Relaxed structures from a DFT study of a Mo vacancy near the interface of amorphous HfO2 on monolayer MoS2

They can include metastable forms and reference structures, such as a clean host or a free molecule. Learned potentials proposed many of the starting structures, and made any amorphous part.

A periodic cell (H8Hf46Mo15O96S32, charge -4), relaxed in r2SCAN+rVV10:
197
Lattice="12.6898 0 0 0 10.9897 0 0 0 19.6023" pbc="T T T"
S 1.546 1.607 1.22
S 1.538 6.726 1.432
S 11.045 6.895 1.445
S 7.838 1.474 1.526
S 12.58 4.093 1.53
S 6.27 4.216 1.547
S 9.44 4.186 1.524
S 7.834 6.961 1.493
S 0.052 9.671 1.458
S 3.022 9.712 1.535
S 6.236 9.758 1.537
S 9.461 9.76 1.468
S 4.683 1.467 1.646
S 3.162 4.109 1.593
S 4.648 6.968 1.564
S 11.085 1.426 1.712
Mo 1.489 0.118 2.899
Mo 12.627 5.945 3.037
Mo 9.435 6.041 3.035
Mo 1.519 8.482 2.994
Mo 7.854 8.806 3.031
Mo 11.047 8.768 2.951
Mo 6.274 0.569 3.118
Mo 9.408 0.553 3.09
Mo 1.509 3.217 3.08
Mo 7.855 3.321 3.091
Mo 10.97 3.282 3.121
Mo 3.1 5.953 3.1
Mo 6.27 6.059 3.083
Mo 4.677 8.813 3.068
Mo 4.76 3.261 3.154
S 0.01 9.76 4.372
S 2.965 9.806 4.438
S 11.044 6.972 4.533
S 9.493 9.658 4.535
S 7.85 1.482 4.65
S 12.592 4.157 4.622
S 4.666 6.982 4.628
S 7.871 6.993 4.594
S 6.263 9.704 4.638
S 1.423 1.509 4.668
S 4.79 1.493 4.731
S 3.116 4.131 4.671
S 6.318 4.265 4.674
S 9.414 4.263 4.653
S 1.501 6.81 4.663
S 10.894 1.463 4.761
H 11.536 7.423 6.626
H 8.963 10.083 6.614
H 8.878 3.365 7.101
O 2.478 2.077 7.324
H 6.245 5.437 7.316
O 9.09 10.703 7.349
O 11.864 10.653 7.306
Hf 10.655 1.181 7.361
O 12.18 7.495 7.356
O 11.971 2.579 7.503
O 1.514 4.729 7.649
O 6.637 6.288 7.563
O 3.594 6.569 7.646
O 5.273 3.838 7.806
O 4.256 9.745 7.843
O 8.828 2.833 7.918
O 1.859 9.73 8.003
Hf 3.526 4.67 8.23
Hf 3.048 0.478 8.307
O 5.105 1.051 8.295
Hf 0.984 2.827 8.405
O 10.966 4.974 8.377
Hf 12.608 9.266 8.393
O 7.499 8.93 8.5
Hf 6.537 2.557 8.628
Hf 0.044 5.808 8.556
Hf 3.206 8.168 8.647
Hf 5.927 10.176 8.843
O 1.263 7.451 9.116
O 7.436 0.636 9.241
O 1.007 1.06 9.316
Hf 7.138 7.001 9.263
O 10.342 0.731 9.371
O 9.05 6.396 9.425
O 10.659 8.817 9.424
Hf 9.06 10.045 9.362
O 2.942 3.184 9.624
O 7.399 4.394 9.575
Hf 9.537 4.361 9.592
O 5.234 8.036 9.596
O 0.569 4.24 9.965
O 3.619 5.548 10.142
O 3.126 0.144 10.322
O 12.112 6.52 10.441
O 0.394 9.662 10.375
O 5.905 2.502 10.514
O 11.066 3.177 10.585
O 3.008 8.27 10.794
O 5.747 10.53 10.788
Hf 10.145 7.33 10.936
O 8.383 8.504 10.857
O 8.502 2.62 10.989
O 6.446 6.197 11.119
Hf 1.117 0.478 11.2
Hf 0.816 7.888 11.188
Hf 10.256 1.523 11.254
Hf 4.558 6.919 11.311
O 8.815 10.893 11.304
Hf 7.055 1.032 11.417
Hf 2.833 4.015 11.43
O 10.179 5.314 11.387
Hf 6.775 4.128 11.551
Hf 12.118 4.666 11.639
Hf 3.985 10.141 11.848
O 1.424 5.478 11.981
O 1.723 2.278 12.099
O 11.575 8.226 12.138
O 11.982 0.729 12.172
O 4.8 4.249 12.257
O 5.192 8.567 12.493
O 2.032 10.226 12.509
Hf 8.189 9.264 12.759
O 6.794 2.404 13.035
O 8.134 4.644 13.03
O 9.216 7.365 13
O 4.49 0.557 13.073
O 3.686 6.539 13.149
O 1.446 7.884 13.057
O 7.089 10.86 13.195
O 9.743 1.672 13.265
O 12.251 3.577 13.368
O 9.887 9.804 13.513
O 2.703 4.026 13.676
O 12.129 6.147 13.674
Hf 1.718 6.073 14.012
Hf 11.104 0.348 14.123
Hf 1.256 2.583 14.139
Hf 10.989 7.929 14.077
O 5.96 5.933 14.172
Hf 8.472 2.98 14.286
Hf 4.971 7.732 14.348
Hf 4.57 4.458 14.438
Hf 7.995 6.257 14.395
O 7.13 8.285 14.4
Hf 1.548 9.441 14.404
Hf 5.847 0.851 14.474
O 12.194 9.581 14.535
O 1.65 0.527 14.664
O 3.498 9.074 14.864
O 4.714 2.478 15.101
O 9.936 6.147 15.144
Hf 11.502 4.769 15.185
O 12.372 1.743 15.316
O 0.874 4.558 15.332
O 10.13 3.249 15.439
O 1.282 7.529 15.401
O 7.744 4.501 15.499
O 3.375 5.825 15.47
O 7.472 1.759 15.555
O 5.649 10.262 15.689
O 10.122 0.508 15.793
O 9.863 8.681 15.872
O 2.187 2.587 16.095
O 11.923 6.537 16.434
O 5.189 7.757 16.359
O 5.226 4.485 16.547
O 7.796 6.887 16.467
Hf 7.032 8.842 16.645
Hf 1.216 0.706 16.71
O 1.581 9.665 16.653
Hf 3.855 9.505 16.881
Hf 11.157 2.065 17.032
Hf 4.162 2.461 17.079
O 11.758 4.074 17.148
Hf 10.106 7.098 17.131
O 8.027 10.502 17.111
O 3.283 0.52 17.257
Hf 1.153 3.976 17.302
Hf 7.155 5.031 17.341
Hf 0.758 7.73 17.28
O 12.014 0.096 17.36
Hf 10.195 10.172 17.375
Hf 3.747 5.983 17.452
Hf 7.67 1.502 17.551
O 1.558 5.918 17.816
O 2.996 7.898 17.778
O 5.724 1.593 17.862
O 11.52 8.469 17.916
O 0.45 2.193 17.957
O 3.176 4.002 18.011
O 7.825 3.393 18.082
O 9.699 1.217 18.169
O 9.097 5.639 18.217
O 8.845 8.492 18.235
O 5.602 9.324 18.155
O 5.609 5.996 18.488
H 9.443 4.968 18.826
H 5.795 9.869 18.935
H 8.726 8.369 19.188
H 5.675 6.47 19.334

A periodic cell (H8Hf46Mo15O96S32, charge -4), relaxed in r2SCAN+rVV10:
197
Lattice="12.6898 0 0 0 10.9897 0 0 0 19.6023" pbc="T T T"
S 7.938 1.615 1.496
S 11.163 1.62 1.482
S 0.056 4.291 1.495
S 9.584 4.323 1.523
S 1.638 7.003 1.524
S 7.943 7.098 1.492
S 11.147 7.06 1.459
S 0.099 9.84 1.489
S 3.202 9.761 1.513
S 6.328 9.895 1.548
S 9.565 9.881 1.46
S 4.791 1.635 1.637
S 3.242 4.289 1.621
S 6.386 4.339 1.557
S 4.775 7.074 1.583
S 1.943 1.398 2.1
Mo 9.554 0.733 3.032
Mo 9.548 6.187 3.033
Mo 1.636 8.834 3.049
Mo 7.959 8.943 3.026
Mo 11.167 8.912 2.991
Mo 6.408 0.712 3.113
Mo 12.606 0.654 3.103
Mo 7.99 3.441 3.076
Mo 11.161 3.417 3.097
Mo 0.012 6.122 3.059
Mo 3.216 6.127 3.136
Mo 6.406 6.174 3.095
Mo 4.792 8.902 3.095
Mo 4.859 3.445 3.17
Mo 1.571 3.517 3.155
S 1.966 1.377 4.141
S 9.577 9.833 4.518
S 8 1.615 4.639
S 9.566 4.372 4.623
S 1.594 7.042 4.636
S 7.992 7.134 4.605
S 11.115 7.108 4.555
S 0.066 9.768 4.579
S 3.177 9.764 4.606
S 6.379 9.846 4.633
S 4.894 1.637 4.724
S 11.083 1.578 4.687
S 3.242 4.319 4.738
S 6.46 4.377 4.676
S 12.682 4.358 4.708
S 4.817 7.083 4.656
H 11.526 7.364 6.633
H 8.908 10.075 6.617
O 2.274 1.847 7.146
H 8.863 3.347 7.117
H 6.265 5.433 7.253
O 11.83 10.631 7.341
Hf 10.612 1.143 7.429
O 12.146 7.433 7.387
O 9.051 10.682 7.358
O 11.912 2.558 7.507
O 1.481 4.677 7.637
O 6.611 6.28 7.567
O 3.558 6.586 7.565
O 5.249 3.821 7.764
O 8.813 2.803 7.924
O 4.215 9.695 7.875
O 1.819 9.663 8.023
Hf 3.514 4.701 8.132
Hf 2.992 0.405 8.28
O 5.046 1.025 8.279
Hf 0.975 2.755 8.325
O 10.96 4.915 8.431
Hf 12.574 9.213 8.413
O 7.451 8.918 8.51
Hf 6.48 2.536 8.615
Hf 0.025 5.762 8.564
Hf 3.185 8.108 8.68
Hf 5.883 10.169 8.845
O 1.238 7.392 9.133
O 7.395 0.626 9.237
O 0.978 1.039 9.331
Hf 7.089 6.994 9.269
O 10.313 0.705 9.387
O 9.005 6.353 9.434
O 10.611 8.789 9.425
Hf 9.012 10.012 9.378
O 2.933 3.125 9.472
O 7.353 4.348 9.569
Hf 9.489 4.324 9.62
O 5.178 7.965 9.618
O 0.651 4.169 10.041
O 3.528 5.542 10.047
O 3.08 0.062 10.307
O 12.065 6.472 10.433
O 0.359 9.601 10.382
O 5.852 2.479 10.508
O 11.052 3.15 10.597
O 5.718 10.505 10.79
Hf 10.102 7.294 10.938
O 2.97 8.183 10.85
O 8.348 8.482 10.856
O 8.478 2.601 10.995
O 6.434 6.179 11.115
Hf 1.081 0.416 11.204
Hf 0.791 7.815 11.209
Hf 10.227 1.503 11.28
Hf 2.643 3.978 11.275
O 8.78 10.876 11.302
Hf 7.015 1.02 11.413
O 10.135 5.278 11.408
Hf 4.508 6.774 11.36
Hf 6.706 4.115 11.539
Hf 12.072 4.642 11.657
Hf 3.948 10.052 11.823
O 1.375 5.532 11.962
O 1.685 2.232 12.065
O 11.536 8.179 12.136
O 11.946 0.69 12.179
O 4.709 4.391 12.151
O 5.184 8.497 12.459
O 2.007 10.183 12.518
Hf 8.151 9.247 12.761
O 6.717 2.402 13.017
O 8.071 4.627 13.024
O 9.176 7.342 12.997
O 4.449 0.461 13.075
O 1.379 7.862 13.089
O 3.641 6.548 13.241
O 7.063 10.857 13.194
O 9.708 1.65 13.274
O 12.225 3.54 13.359
O 9.853 9.782 13.511
O 2.64 4.012 13.596
O 12.082 6.106 13.687
Hf 1.666 6.043 14.027
Hf 11.076 0.321 14.137
Hf 1.232 2.558 14.13
Hf 10.948 7.905 14.074
O 5.914 5.931 14.178
Hf 8.425 2.965 14.278
Hf 4.494 4.47 14.401
Hf 7.957 6.233 14.395
Hf 4.97 7.765 14.351
O 7.117 8.272 14.407
Hf 1.512 9.413 14.418
Hf 5.787 0.819 14.465
O 12.155 9.556 14.538
O 1.61 0.501 14.659
O 3.456 9.043 14.883
O 4.664 2.475 15.047
O 9.903 6.131 15.147
Hf 11.46 4.733 15.21
O 12.344 1.723 15.329
O 0.826 4.512 15.332
O 10.085 3.222 15.442
O 1.229 7.492 15.423
O 7.434 1.729 15.527
O 7.714 4.483 15.498
O 3.271 5.705 15.512
O 5.617 10.207 15.67
O 10.095 0.479 15.805
O 9.848 8.656 15.878
O 2.16 2.564 16.078
O 5.151 7.72 16.367
O 5.19 4.455 16.534
O 11.886 6.466 16.486
O 7.76 6.865 16.472
Hf 1.196 0.679 16.712
Hf 6.997 8.815 16.665
O 1.545 9.636 16.668
Hf 3.818 9.466 16.903
Hf 11.132 2.022 17.049
Hf 4.137 2.449 17.041
Hf 10.07 7.072 17.136
O 8.002 10.472 17.1
O 3.257 0.496 17.238
O 11.736 4.009 17.165
Hf 1.129 3.938 17.313
Hf 7.111 5.007 17.342
Hf 0.729 7.684 17.304
O 11.986 0.076 17.379
Hf 10.166 10.14 17.392
Hf 7.642 1.477 17.521
Hf 3.707 5.93 17.468
O 5.695 1.551 17.797
O 2.953 7.851 17.77
O 1.524 5.871 17.857
O 11.495 8.445 17.922
O 0.475 2.149 18.006
O 3.149 3.947 18.026
O 7.788 3.365 18.065
O 9.663 1.185 18.172
O 9.056 5.62 18.223
O 8.816 8.474 18.248
O 5.572 9.301 18.167
O 5.564 5.957 18.498
H 9.405 4.963 18.846
H 5.758 9.826 18.964
H 8.676 8.275 19.188
H 5.602 6.426 19.354

A periodic cell (H8Hf46Mo15O96S32, charge -3, net moment 1 μB), relaxed in r2SCAN+rVV10:
197
Lattice="12.6898 0 0 0 10.9897 0 0 0 19.6023" pbc="T T T"
S 7.845 1.422 1.504
S 11.028 1.431 1.527
S 12.627 4.138 1.526
S 6.266 4.151 1.549
S 9.457 4.151 1.503
S 1.551 6.865 1.518
S 7.833 6.899 1.508
S 11.051 6.877 1.479
S 9.459 9.679 1.487
S 12.657 9.66 1.486
S 1.447 1.42 1.57
S 4.729 1.422 1.625
S 3.109 4.07 1.637
S 4.649 6.907 1.583
S 6.26 9.683 1.562
S 3.11 10.068 2.153
Mo 9.442 5.989 3.04
Mo 11.054 8.729 3.013
Mo 6.333 0.498 3.126
Mo 9.434 0.521 3.052
Mo 12.563 0.473 3.087
Mo 1.447 3.196 3.137
Mo 7.882 3.256 3.071
Mo 11.02 3.261 3.087
Mo 3.099 5.956 3.141
Mo 6.277 5.978 3.102
Mo 12.63 5.968 3.071
Mo 1.444 8.647 3.093
Mo 4.785 8.676 3.149
Mo 7.869 8.739 3.056
Mo 4.762 3.21 3.161
S 3.1 10.012 4.203
S 1.41 1.386 4.633
S 7.902 1.439 4.645
S 10.971 1.41 4.642
S 9.444 4.189 4.633
S 7.884 6.915 4.612
S 11.017 6.908 4.568
S 9.474 9.631 4.556
S 12.604 9.618 4.61
S 4.808 1.426 4.723
S 3.105 4.085 4.693
S 6.341 4.172 4.674
S 12.579 4.177 4.66
S 1.509 6.871 4.688
S 4.699 6.867 4.702
S 6.335 9.654 4.685
H 8.961 10.097 6.628
H 11.432 7.447 6.702
H 8.895 3.396 7.114
O 2.478 2.11 7.305
H 6.231 5.45 7.338
O 9.086 10.734 7.347
O 11.85 10.69 7.303
Hf 10.637 1.199 7.45
O 11.955 2.6 7.443
O 12.138 7.524 7.366
O 1.505 4.762 7.633
O 6.636 6.303 7.558
O 3.58 6.598 7.654
O 5.266 3.865 7.805
O 4.246 9.779 7.811
O 8.842 2.835 7.911
O 1.849 9.768 7.962
Hf 3.516 4.691 8.233
Hf 3.042 0.519 8.303
O 5.098 1.079 8.294
Hf 0.967 2.856 8.365
O 10.952 4.998 8.364
Hf 12.604 9.295 8.392
O 7.497 8.953 8.494
Hf 6.528 2.582 8.629
Hf 0.033 5.832 8.555
Hf 3.195 8.206 8.635
Hf 5.916 10.198 8.831
O 1.245 7.497 9.092
O 7.434 0.657 9.236
O 0.993 1.098 9.3
Hf 7.133 7.022 9.258
O 10.356 0.744 9.391
O 9.046 6.424 9.429
O 10.651 8.847 9.423
Hf 9.042 10.055 9.377
O 2.92 3.207 9.616
O 7.404 4.41 9.566
Hf 9.538 4.39 9.599
O 5.228 8.073 9.578
O 0.534 4.26 9.929
O 3.63 5.557 10.145
O 3.114 0.167 10.313
O 12.119 6.546 10.444
O 0.389 9.698 10.361
O 5.898 2.527 10.512
O 11.058 3.193 10.585
O 2.999 8.295 10.775
O 5.735 10.555 10.775
Hf 10.148 7.353 10.938
O 8.38 8.53 10.858
O 8.497 2.642 10.995
O 6.436 6.218 11.105
Hf 1.113 0.515 11.189
Hf 0.813 7.926 11.18
Hf 10.249 1.552 11.282
Hf 4.552 6.954 11.296
O 8.813 10.92 11.304
Hf 7.044 1.053 11.414
Hf 2.861 4.023 11.437
O 10.187 5.337 11.383
Hf 6.778 4.149 11.549
Hf 12.128 4.681 11.632
Hf 3.98 10.172 11.847
O 1.435 5.468 11.971
O 1.728 2.301 12.097
O 11.579 8.257 12.134
O 11.984 0.753 12.176
O 4.813 4.25 12.268
O 5.182 8.594 12.488
O 2.021 10.248 12.495
Hf 8.195 9.289 12.763
O 6.8 2.425 13.032
O 8.138 4.669 13.025
O 9.223 7.388 12.995
O 1.453 7.897 13.043
O 4.491 0.597 13.055
O 3.692 6.551 13.133
O 7.082 10.878 13.184
O 9.75 1.694 13.277
O 12.256 3.592 13.366
O 9.894 9.83 13.513
O 2.713 4.041 13.683
O 12.138 6.164 13.664
Hf 1.726 6.086 14
Hf 11.118 0.364 14.127
Hf 1.264 2.603 14.14
Hf 10.997 7.945 14.072
O 5.967 5.954 14.17
Hf 8.478 3.009 14.282
Hf 4.972 7.746 14.338
Hf 4.58 4.476 14.441
Hf 8.001 6.28 14.391
O 7.132 8.308 14.396
Hf 1.549 9.461 14.39
Hf 5.848 0.878 14.463
O 12.199 9.597 14.537
O 1.656 0.547 14.662
O 3.501 9.096 14.843
O 4.718 2.497 15.107
O 9.942 6.165 15.137
Hf 11.511 4.785 15.18
O 12.382 1.763 15.325
O 0.883 4.576 15.332
O 10.135 3.27 15.444
O 1.294 7.546 15.388
O 7.476 1.78 15.541
O 7.75 4.523 15.496
O 3.389 5.857 15.464
O 5.651 10.286 15.673
O 10.128 0.53 15.794
O 9.873 8.702 15.866
O 2.196 2.604 16.101
O 11.93 6.557 16.421
O 5.189 7.785 16.358
O 5.233 4.507 16.548
O 7.8 6.912 16.464
Hf 7.03 8.866 16.631
O 1.586 9.684 16.641
Hf 1.222 0.727 16.712
Hf 3.855 9.527 16.853
Hf 11.166 2.086 17.033
Hf 4.171 2.48 17.082
O 11.769 4.092 17.15
Hf 10.112 7.116 17.121
O 8.027 10.521 17.114
O 3.288 0.537 17.27
Hf 1.164 3.994 17.306
Hf 7.16 5.054 17.337
Hf 0.764 7.746 17.263
O 12.02 0.116 17.369
Hf 3.754 6.009 17.449
Hf 10.201 10.19 17.365
Hf 7.682 1.528 17.529
O 1.569 5.942 17.819
O 3.005 7.933 17.791
O 5.737 1.6 17.855
O 11.532 8.482 17.919
O 0.467 2.213 17.975
O 3.188 4.026 18.015
O 7.824 3.416 18.089
O 5.596 9.377 18.146
O 9.702 1.239 18.171
O 9.11 5.657 18.212
O 8.858 8.511 18.23
O 5.619 6.024 18.484
H 9.464 4.96 18.782
H 5.802 10.056 18.804
H 8.74 8.387 19.182
H 5.683 6.488 19.335

A periodic cell (H8Hf46Mo15O96S32, charge -3, net moment 1 μB), relaxed in r2SCAN+rVV10:
197
Lattice="12.6898 0 0 0 10.9897 0 0 0 19.6023" pbc="T T T"
S 11.07 6.971 1.45
S 1.44 1.524 1.525
S 7.829 1.487 1.511
S 11.014 1.525 1.498
S 9.463 4.231 1.501
S 12.633 4.213 1.514
S 1.575 6.873 1.504
S 7.857 6.98 1.492
S 3.154 9.601 1.476
S 0.065 9.758 1.476
S 9.49 9.758 1.461
S 3.143 4.113 1.615
S 6.278 4.203 1.558
S 4.697 6.936 1.586
S 6.262 9.762 1.56
S 4.63 1.435 1.727
Mo 9.448 0.586 3.033
Mo 12.611 0.635 3.041
Mo 12.631 6.047 3.044
Mo 9.468 6.079 3.027
Mo 1.641 8.722 3.026
Mo 7.893 8.817 3.038
Mo 11.108 8.822 2.979
Mo 6.299 0.578 3.143
Mo 1.475 3.283 3.127
Mo 7.896 3.327 3.075
Mo 11.025 3.337 3.075
Mo 3.129 5.978 3.119
Mo 6.319 6.044 3.093
Mo 4.723 8.777 3.1
Mo 4.771 3.252 3.18
S 11.049 7.018 4.546
S 0.04 9.722 4.524
S 9.52 9.707 4.529
S 1.426 1.485 4.603
S 7.917 1.498 4.638
S 10.982 1.486 4.625
S 9.463 4.276 4.626
S 12.587 4.265 4.638
S 1.535 6.925 4.625
S 7.912 7.004 4.605
S 3.114 9.664 4.574
S 3.123 4.149 4.705
S 6.363 4.247 4.675
S 4.728 6.933 4.651
S 6.313 9.705 4.656
S 4.846 1.515 4.789
H 8.95 10.075 6.632
H 11.439 7.43 6.696
H 8.894 3.37 7.12
O 2.466 2.071 7.301
H 6.23 5.42 7.338
O 11.833 10.646 7.283
O 9.071 10.715 7.347
O 11.956 2.567 7.432
O 12.143 7.496 7.362
Hf 10.635 1.167 7.456
O 6.644 6.272 7.548
O 1.498 4.732 7.632
O 3.581 6.563 7.644
O 5.262 3.839 7.805
O 4.241 9.752 7.842
O 8.841 2.804 7.912
O 1.84 9.741 7.987
Hf 3.51 4.664 8.232
Hf 3.035 0.484 8.305
O 5.095 1.049 8.294
Hf 0.962 2.824 8.366
O 10.945 4.966 8.363
Hf 12.597 9.268 8.392
O 7.495 8.921 8.495
Hf 6.52 2.55 8.628
Hf 0.026 5.8 8.558
Hf 3.188 8.172 8.627
Hf 5.915 10.168 8.838
O 1.239 7.464 9.094
O 7.431 0.628 9.241
O 0.973 1.067 9.301
Hf 7.127 6.987 9.256
O 10.358 0.712 9.392
O 9.041 6.394 9.43
O 10.644 8.816 9.422
Hf 9.036 10.024 9.38
O 2.911 3.175 9.613
O 7.399 4.381 9.566
Hf 9.532 4.361 9.602
O 5.227 8.033 9.578
O 0.527 4.231 9.929
O 3.622 5.527 10.144
O 3.103 0.151 10.319
O 12.112 6.516 10.445
O 0.375 9.667 10.365
O 5.893 2.496 10.511
O 11.051 3.162 10.585
O 2.995 8.268 10.769
O 5.728 10.525 10.779
Hf 10.141 7.322 10.94
O 8.375 8.501 10.858
O 8.491 2.612 10.998
O 6.429 6.186 11.107
Hf 1.104 0.484 11.19
Hf 0.806 7.898 11.18
Hf 10.243 1.522 11.288
Hf 4.545 6.925 11.294
O 8.81 10.891 11.305
Hf 7.04 1.023 11.416
Hf 2.853 3.99 11.436
O 10.18 5.306 11.384
Hf 6.771 4.119 11.55
Hf 12.121 4.65 11.635
Hf 3.968 10.143 11.845
O 1.427 5.432 11.972
O 1.717 2.27 12.097
O 11.571 8.227 12.136
O 11.975 0.723 12.182
O 4.804 4.215 12.268
O 5.168 8.563 12.488
O 2.01 10.213 12.496
Hf 8.188 9.256 12.765
O 6.79 2.392 13.034
O 8.13 4.636 13.027
O 9.215 7.356 12.995
O 1.448 7.864 13.043
O 4.478 0.56 13.063
O 3.682 6.517 13.132
O 7.075 10.846 13.186
O 9.74 1.66 13.28
O 12.244 3.558 13.366
O 9.885 9.796 13.516
O 2.705 4.005 13.682
O 12.127 6.129 13.66
Hf 1.718 6.052 14
Hf 11.109 0.33 14.132
Hf 1.253 2.568 14.141
Hf 10.99 7.912 14.073
O 5.956 5.919 14.17
Hf 8.466 2.974 14.286
Hf 4.959 7.713 14.339
Hf 4.571 4.439 14.44
Hf 7.989 6.248 14.39
O 7.122 8.275 14.392
Hf 1.544 9.426 14.395
Hf 5.837 0.841 14.467
O 12.191 9.563 14.541
O 1.642 0.512 14.664
O 3.494 9.066 14.856
O 4.711 2.462 15.111
O 9.931 6.133 15.135
Hf 11.5 4.752 15.177
O 12.37 1.73 15.326
O 0.871 4.542 15.33
O 10.123 3.238 15.444
O 1.284 7.511 15.386
O 7.462 1.748 15.548
O 7.737 4.491 15.496
O 3.378 5.817 15.462
O 5.645 10.261 15.69
O 10.116 0.497 15.798
O 9.859 8.671 15.87
O 2.182 2.569 16.1
O 11.92 6.527 16.415
O 5.186 7.753 16.352
O 7.79 6.878 16.462
O 5.222 4.472 16.552
Hf 7.024 8.834 16.632
O 1.576 9.649 16.647
Hf 1.212 0.691 16.714
Hf 3.849 9.488 16.875
Hf 11.152 2.053 17.034
Hf 4.159 2.441 17.085
O 11.755 4.06 17.149
Hf 10.103 7.084 17.117
O 8.02 10.49 17.123
O 3.279 0.505 17.266
Hf 1.149 3.958 17.304
Hf 7.147 5.022 17.334
Hf 0.759 7.71 17.263
O 12.007 0.084 17.373
Hf 3.741 5.963 17.446
Hf 10.19 10.157 17.372
Hf 7.666 1.496 17.536
O 1.55 5.901 17.828
O 2.99 7.876 17.763
O 5.724 1.582 17.884
O 11.523 8.448 17.919
O 0.452 2.178 17.977
O 3.173 3.984 18.016
O 7.822 3.387 18.086
O 9.69 1.208 18.176
O 9.095 5.633 18.215
O 8.848 8.477 18.234
O 5.598 9.309 18.156
O 5.603 5.993 18.485
H 9.452 4.929 18.773
H 5.791 9.929 18.875
H 8.711 8.303 19.175
H 5.675 6.518 19.299
